Computed values

- Ag<sub>2</sub>BeGeO<sub>4</sub> [No. 82]: MACE-MPA-0 (machine-learned potential) frequency of the lowest Γ-point optical mode (negative values denote imaginary frequencies) 52.81 cm⁻¹
- Be2ZnAs2 [P3m1]: r2SCAN volume per atom 18 Å3/atom
- Pb<sub>6</sub>S<sub>2</sub>SeTe<sub>3</sub> [No. 12]: PBEsol bulk elastic modulus 50 GPa
- In2NAs [P3m1], -3% biaxial strain in the (10-10) plane: LDA D(E) averaged from about 0.2 eV below to about 0.2 eV above E<sub>F</sub> 0.148 states/eV per atom, energy relative to the unstrained structure 15.05 meV atom⁻¹, ⟨σ<sub>∥</sub>⟩ (tension positive) -3.803 GPa
- Rb<sub>2</sub>SeF<sub>4</sub>Br<sub>2</sub> [No. 139]: r2SCAN (remark: without LO-TO splitting) maximum zone-center phonon frequency (no LO-TO splitting) 488 cm⁻¹
- WPt2Cu [Pmmm]: PBEsol (remark: without LO-TO splitting) maximum zone-center phonon frequency (no LO-TO splitting) 204 cm⁻¹
- V<sub>2</sub>Cd<sub>2</sub>O<sub>7</sub> [No. 12]: PBEsol Hill-averaged shear modulus G<sub>H</sub> 27.98 GPa, VRH-averaged elastic modulus E 76.34 GPa, Poisson's ratio from the Hill-averaged bulk and shear moduli 0.364, longitudinal sound velocity v<sub>l</sub> (polycrystalline) 5.271 km s⁻¹, transverse elastic wave velocity in the polycrystal 2.436 km s⁻¹
- ScSb<sub>3</sub>S<sub>6</sub> [No. 148]: SevenNet-l3i5 (machine-learned potential) ΔE<sub>f</sub> -0.6 eV per atom
- PdRhTi<sub>4</sub> [No. 123], (001) plane strained biaxially by -3%, remaining dimensions unchanged: HSE06 theoretical E<sub>gap</sub> 0.0 eV
- HfO<sub>2</sub> [No. 137], (100) plane strained biaxially by +2.4%, remaining dimensions unchanged: r2SCAN theoretical E<sub>gap</sub> 5.2 eV; vs expt.: unstrained HfO2 (phase not stated): band gap 5.8 eV (approximate value)
- ZnCdSeTe [No. 156], (0001) plane strained biaxially by -1.5%: r²SCAN+D3(BJ)+SOC volume per atom 28 Å3/atom
- Ba2SSe [R3m], on the lattice of Sr2SSe: LDA theoretical minimum vertical band gap 2.015 eV